First-principles data

1. rhombohedral C$_5$Si$_4$Sn (R3m), +3% uniaxial strain along [11-20], other dimensions held: LDA average electron effective mass 0.36 m₀
2. rhombohedral AlInP$_2$ (R$\bar{3}$m): PBE average volume per atom 18.7 Å3/atom
3. trigonal BaCa$_2$Sb$_2$ (P$\bar{3}$m1): PET-OMat-S (machine-learned potential) formation energy from the elements -1.05 eV per atom
4. trigonal Al$_2$InO$_6$Sc (P$\bar{3}$m1), at 9 GPa: LDA average electron effective mass 0.47 m₀
5. trigonal GST-147, -2% biaxial strain in the (0001) plane: rVV10 strain energy per atom 5.831 meV/atom, direction-averaged in-plane stress σ$_{ip}$ (positive for tension) -1.434 GPa
6. trigonal Ga$_3$InS$_3$Se (P3m1), -1% uniaxial strain along [0001]: optB88-vdW calculated E$_g$ (direct) 0.731 eV
7. monoclinic GeHfSi$_7$Ti$_7$ (Pm), +3% biaxial strain in the (001) plane: PET-OMat-S (machine-learned potential) strain energy per atom 23.97 meV/atom, direction-averaged in-plane stress σ$_{ip}$ (positive for tension) 7.844 GPa
8. tetragonal lithium calcium germanate (I$\bar{4}$2m), -1% biaxial strain in the (001) plane: PBEsol calculated band gap 4.30 eV
9. Mn3PtN (P-4m2), -1.2% biaxial strain in the (001) plane: LDA density of states within about 0.4 eV of the Fermi energy 0.937 states/eV per atom, maximum atom-resolved spin moment 2.535 μB
10. Ta2I (C2/m): PBEsol formation energy from the elements 0.38 eV per atom
11. fluorite calcium fluoride, +3% uniaxial strain along [001], other dimensions held: PBEsol lowest ω$_{opt}$(Γ) (< 0 if imaginary) 233.1 cm^-1, relative permittivity ε$_r$ (electronic contribution, averaged over directions) 2.295; vs measured: unstrained CaF2 (Fm-3m): electronic permittivity 2.05
12. VSnS3Se (P21/m): PBE+D3(BJ) average volume per atom 20.4 Å3/atom